Calculated properties

At the optB88-vdW//rev-vdW-DF2 level, MoCl<sub>4</sub>* + SiH<sub>3</sub>* → MoCl<sub>3</sub>* + SiH<sub>3</sub>Cl* on Mo<sub>3</sub>Si(110) (Si termination) (remark: the same calculation in rev-vdW-DF2 missed its lab check) shows an activation barrier from the separately adsorbed reactants of 0.69 eV.

According to r2SCAN + transition-state theory with r2SCAN vibrations, the Os vacancy on the Si-terminated (111) surface of CsCl-type OsSi (ideal cut, lowest-energy termination) (remark: this method missed its lab check on pure metals' adatoms; a lower path may exist; uses lower magnetic states in which it wasn't relaxed; this ideal face wouldn't be stable in equilibrium) has a log10 of the defect's own diffusion coefficient in cm²/s at 300 °C of -28.2, a log10 of the surface mass-transport diffusivity δD in cm³/s at 100 °C (stoichiometric crystal) of -59.3, a log10 of the surface mass-transport diffusivity δD in cm³/s at 300 °C (stoichiometric crystal) of -42.7 and a log10 of the surface mass-transport diffusivity δD in cm³/s at 400 °C (stoichiometric crystal) of -38.1.

At the DFT-r2SCAN level, an O atom (bonded to 2 In and 1 Ga at 1.83 to 2.22 Å) in amorphous In-Ga oxide (In:Ga = 2:1) (defect-free, quenched sample 1) (remark: such values missed their lab check; a learned potential made the glass) shows a quadrupole coupling C_Q of ¹⁷O of 4.70 MHz and a field-gradient asymmetry η of 0.67.

At the DFT-r2SCAN level, a Cr substitutional on Hf in ordered Hf<sub>0.5</sub>Zr<sub>0.5</sub>O<sub>2</sub> [P2<sub>1</sub>] (an ordered alloy) shows a local moment on the Cr atom (charge 0, in its PAW sphere) of 1.93 μB, a local moment on the Cr atom (charge -1, in its PAW sphere) of 2.66 μB and a local moment on the Cr atom (charge -2, in its PAW sphere) of 3.34 μB.

According to DFT-HSE06, an O vacancy near the interface of a-Al<sub>2</sub>O<sub>3</sub> on In<sub>2</sub>O<sub>3</sub>(001) in the bixbyite (Ia-3) structure (4.7 Å into the bixbyite In2O3 from interface 1, at a site bonded to 4 In) (remark: one site in one model) has a net spin moment (charge state 0) of 0.00 μB and a shortest distance across the vacancy, In-In (charge state 0) of 3.31 Å.

According to HSE06-D3(BJ)//r2SCAN+rVV10, an inhibitor layer of butanal (bound by butanal → C4H8O*) on Cu<sub>2</sub>O(100) with a bridging OH density of 5.6 nm⁻², as a model of the native oxide on Cu (1.43 nm² cell) (remark: r2SCAN+rVV10 missed its lab check on layers' densities and losses; sensitive to the site; this layer may not form) has a saturation coverage (until sites run out or further molecules gain over 0.5 eV less than the first) of 5.6 molecules per nm².

At the DFT-HSE06 level, a vacancy of Al in theta-Al2O3 [C2/m] (charge 0, spin 3/2, on the Al site with 4 O at a mean 1.77 Å, about C2 symmetry, nucleus: Al with 4 O at 1.75 to 1.79 Å, 3.4 Å from the atom with the most spin, mean of 2 alike) (remark: the ground state is unsure) shows a quadrupole coupling eQVzz/h of ²⁷Al of -7.61 MHz, a field-gradient asymmetry η of 0.26, a net spin on the atom (in its Voronoi cell) of -0.003 electrons, a net s spin on the atom (in its PAW sphere) of -0.002 electrons, a net p spin on the atom (in its PAW sphere) of -0.003 electrons and a net d spin on the atom (in its PAW sphere) of 0.001 electrons.

At the r2SCAN+rVV10 level, Fe in place of Ti at the head-to-tail 90° domain wall on (101) in tetragonal PbTiO3 (charge -1, defect at (0.5, 0.5, 0.5) of the non-polar parent's cell, one defect per 89 Å² of wall) shows a shortest bond of Fe (at its best place at the wall) of 1.84 Å, a Bader charge of Fe (at its best place at the wall) of 1.82 e, a magnetic moment of Fe (at its best place at the wall) of 4.02 μB, a shortest bond of Fe (in its preferred domain) of 1.84 Å, a Bader charge of Fe (in its preferred domain) of 1.82 e and a magnetic moment of Fe (in its preferred domain) of 4.02 μB.

According to r2SCAN+rVV10, the reaction Si-CH3 + H2S → Si-SH + CH4 of one molecule with one Si-CH3 bond in organosilicate glass (SiCOH) with two methyl groups to three Si (modelled as Si27C18O45H54) (at one 1.83 Å bond picked as typical, with the attacked Si bonded to 3 O and 1 C, and the leaving C to 3 H and 1 Si at angles of 109°, 110° and 113° to the bond, in the product) (remark: the glass is a bond-switching model) has a Bader charge of the attacked Si of 3.14 e and a Bader charge of the molecule's S of -0.72 e.

At the r2SCAN+rVV10 level, CF<sub>4</sub> adsorbed on a clean amorphous InGaZnO<sub>4</sub> surface (coverage 0.86 per nm², intact) (remark: one small patch, and a learned potential made the glass) shows a deformation energy of the surface of 0.00 eV, a deformation energy of the adsorbate of 0.01 eV, an interaction energy of the deformed adsorbate and surface of -0.49 eV, a nonlocal dispersion term of the adsorption energy of -0.26 eV, a zero-point energy change on adsorption of 0.02 eV and a highest harmonic wavenumber of the adsorbate of 1269 cm-1.

According to DFT-r2SCAN, Si3Ge (P-4m2) with B on 0.694% of the Si sites (2.5×10²⁰ cm⁻³) (ordered alloy, periodic array of neutral dopants, site beside 4 Si, at the undoped r2SCAN lattice, site symmetry -42m, no spin-orbit coupling) (remark: the same calculation in HSE06 missed its lab check; another form is close in energy, and other methods may prefer it) has a theoretical change in the band gap (undoped host with as many holes in jellium) of 0.005 eV, an optical effective mass (undoped host with as many holes in jellium) of 0.317 m_e and a unscreened plasma energy (undoped host with as many holes in jellium) of 1.04 eV.

According to LAK on r2SCAN geometries, an In atom (bonded to 5 O; 3.75 Å from the defect) at an O vacancy (charge +2; the missing O was bonded to 2 In, 1 Ga and 1 Zn; nearest metals Zn at 1.8 Å, Ga at 2.5 Å, In at 2.6 Å, In at 2.7 Å and Zn at 3.5 Å) in amorphous InGaZnO_x (In/Ga/Zn molar ratio 4/2/3) (remark: such values missed their lab check, which had only other elements; a learned potential made the glass; the structure isn't a minimum in HSE06) has a quadrupole coupling C_Q of ¹¹⁵In of -144 MHz.